Crystal & Space group & Method & Result \\
\hline
As1 Bi2 Ga1 Te6 & #156 & r²SCAN+rVV10 & average volume per atom 33 Å^3/atom \\
Po1 Ru1 Zr1 & #216 & r2SCAN & shear modulus G 53 GPa; Young modulus 142 GPa \\